DFT results

crystal; space group; system; functional; remark; result
BSe; -; V(B)[0] defect in a sheet, 36-site supercell; GGA-PBEsol; doubtful; "net spin magnetic moment per cell 0.333 μ_B; largest atomic spin magnetic moment 0.043 μ_B"
Co3NiAl4; P4/mmm; Cu substituting for Co (site 2 of 2), 1 in 12; r²SCAN; doubtful; net spin magnetic moment per cell 4.311 μ_B
wolframite-type MoNiO₄; -; N(O) defect (next to 1 Mo and 2 Ni), 1 out of 16; SOGGA11; not the ground state; "net spin magnetic moment per cell 7 μ_B; largest atomic spin magnetic moment 1.469 μ_B"
rubidium potassium silver telluride (RbKAg₂Te₂); P3̄m1, #164; Mn(Ag) defect, 1 out of 8; GGA-PBEsol; doubtful: the moment doesn't fit the electron count, so bands are partly filled on this k-mesh; "net spin magnetic moment per cell 4.245 μ_B; largest atomic spin magnetic moment 3.849 μ_B"
vanadium cadmium chloride (V₂CdCl₆); C2/m, #12; Nb(V) defect, 1 out of 6; GGA-PBEsol; "not the ground state; doubtful: the cells may be in different spin or electronic states, so their differences needn't come from the stated change"; net spin magnetic moment per cell 12 μ_B
Li₂NaAsO₄; Pmn2₁, #31; P(O) defect (site 2 of 3), 1 out of 16; r2SCAN+D3(BJ); -; "net spin magnetic moment per cell 1 μ_B; largest atomic spin magnetic moment 0.414 μ_B"
calcium platinum oxide (Ca₂PtO₄); Pbam, #55; N(O) defect (next to 2 Pt), 1 out of 16; GGA-PBEsol; -; "net spin magnetic moment per cell 1 μ_B; largest atomic spin magnetic moment 0.422 μ_B"
mercury rhodium fluoride (HgRhF₆); R3̄, #148; Hgᵢ[0] defect, 32-site supercell; LDA; -; "net spin magnetic moment per cell 2 μ_B; largest atomic spin magnetic moment 0.377 μ_B"
pyrite-type GeN₂; Pa3̄, #205; Mg(Ge) defect, 25% Mg substitution; HSE; doubtful; net spin magnetic moment per cell 2 μ_B
VInO₄-V; -; Ca(In) defect, 1 out of 4; rSCAN; -; "net spin magnetic moment per cell 1 μ_B; largest atomic spin magnetic moment 0.234 μ_B"
Al₄Ga₃P₆As; Cm, #8; V(Al)[0] defect (site 1 of 4), 28-site supercell; GGA-PBEsol; doubtful: the moment doesn't fit the electron count, so bands are partly filled on this k-mesh; "net spin magnetic moment per cell 0.700 μ_B; largest atomic spin magnetic moment 0.147 μ_B"
Zn₄P₆N₁₂O; I4̄3m, #217; In(Zn) defect, 1 out of 8; GAM; -; "net spin magnetic moment per cell 0.998 μ_B; largest atomic spin magnetic moment 0.313 μ_B"
SnPb₂STe₂; P3m1, #156; Cl(Te) defect (next to 6 Pb), 1 out of 8; r2SCAN+rVV10; doubtful; "net spin magnetic moment per cell 0.000 μ_B; largest atomic spin magnetic moment 0.000 μ_B"
PuGa6; P4/nbm; Cd substituting for Ga (5-fold site), 1 in 24; LDA; "not the ground state; doubtful"; net spin magnetic moment per cell 21.65 μ_B
silver manganese tin sulfide (Ag₂MnSnS₄); I4̄, #82; Al(Sn) defect, 1 out of 4; r2SCAN+rVV10; doubtful; "net spin magnetic moment per cell 0.000 μ_B; largest atomic spin magnetic moment 4.195 μ_B"
cubic ZrBaO₃; -; Co(Zr) defect, 1 out of 8; OFR2; doubtful; "net spin magnetic moment per cell 1 μ_B; largest atomic spin magnetic moment 0.698 μ_B"
plutonium chloride (PuCl₃); -; Te(Cl) defect (2-fold site) in a sheet, 1 out of 24; GGA-PBEsol; doubtful; net spin magnetic moment per cell 39 μ_B
Mo₄Se₃Te₅; Pm, #6; Al(Mo) defect (site 4 of 4), 25% Al substitution; rev-vdW-DF2; doubtful: the moment doesn't fit the electron count, so bands are partly filled on this k-mesh; "net spin magnetic moment per cell 0.640 μ_B; largest atomic spin magnetic moment 0.296 μ_B"
MgBaPF; P4/nmm, #129; V(P)[0] defect, 64-site supercell; GGA-PBEsol; doubtful; "net spin magnetic moment per cell 0.500 μ_B; largest atomic spin magnetic moment 0.013 μ_B"
Y₂Si₂O₇; P2₁/m, #11; Nb(Si) defect (site 2 of 2), 1 out of 8; AM05; -; "net spin magnetic moment per cell 1 μ_B; largest atomic spin magnetic moment 0.599 μ_B"
chalcopyrite AlAgSe₂; -; Fe(Al) defect, 1 out of 8; r²SCAN; -; "net spin magnetic moment per cell 5 μ_B; largest atomic spin magnetic moment 3.692 μ_B"
T′-Ni₃La₄O₈; -; Co(Ni) defect (site 2 of 2), 1 out of 6; HSE; -; "net spin magnetic moment per cell 7 μ_B; largest atomic spin magnetic moment 2.591 μ_B"
orthorhombic CaF₂; -; Ga(Ca) defect, 1 out of 8; GGA-PBEsol; -; "net spin magnetic moment per cell 1 μ_B; largest atomic spin magnetic moment 0.285 μ_B"
magnesium zinc oxide (Mg₅Zn₃O₈); F222, #22; V(Mg)[0] defect (site 1 of 3), 32-site supercell; MS1; doubtful; net spin magnetic moment per cell 2 μ_B
barium tin oxide (BaSnO₃); R3̄, #148; V(Ba)[0] defect, 40-site supercell; MS2; -; "net spin magnetic moment per cell 2 μ_B; largest atomic spin magnetic moment 0.312 μ_B"
CaMn2SnO6; R3; Mg substituting for Mn (site 2 of 2), 1 in 8; r2SCAN+rVV10; -; "net spin magnetic moment per cell 27 μ_B; largest atomic spin magnetic moment 4.053 μ_B"
cation-ordered rock salt NbLi₃O₄; -; Y(Nb) defect, 1 out of 4; GGA-PBEsol; -; "net spin magnetic moment per cell 2 μ_B; largest atomic spin magnetic moment 0.341 μ_B"
BaSrTl2I6; R3; neutral Ba-on-Tl antisite (site 2 of 2), 30-atom cell; PBEsol+D3(BJ); -; "net spin magnetic moment per cell 1 μ_B; largest atomic spin magnetic moment 0.091 μ_B"
magnesium manganese chloride (MgMn₂Cl₆); C2/m, #12; V(Mg)[0] defect, 36-site supercell; r2SCAN+rVV10; not the ground state; "net spin magnetic moment per cell 38 μ_B; largest atomic spin magnetic moment 4.554 μ_B"
GdCuO2; P63/mmc; Ce substituting for Gd, 1 in 8; r²SCAN; doubtful; net spin magnetic moment per cell 50 μ_B
Mg₂Ba₂Sb₂O; P6₃/mmc, #194; V(Sb)[0] defect, 42-site supercell; TASK; doubtful; net spin magnetic moment per cell 1.018 μ_B
A-type Y2O3; P-3m1; W substituting for Y, 1 in 18; LDA (VWN); -; "net spin magnetic moment per cell 3 μ_B; largest atomic spin magnetic moment 1.588 μ_B"